First-principles data

* elemental rhodium (Fm-3m), P at a vacancy trap site, P neighboring 12 Rh, incl. vacancy formation, μ_P from PH₃ with H₂ as product: r²SCAN (remark: not checked against measurements; it has a very soft mode at the vacancy, so its vibrations are rough) solution energy E_sol including zero-point energy -0.54 eV
* gaseous F3NO, name: trifluoramine oxide: PBE0-D3(BJ)//ωB97X-D3(BJ) (remark: not checked against measurements) first vertical ionization energy 14.09 eV, adiabatic ionization energy (AIE) with the cation as a loose complex of fragments 12.50 eV, EA (adiabatic) 2.78 eV, E(neutral) − E(anion) at the anion's equilibrium geometry 5.35 eV